DFT results

TaCoPtAl5 [Pmm2] by r2SCAN → elastic Debye temperature 440.6 K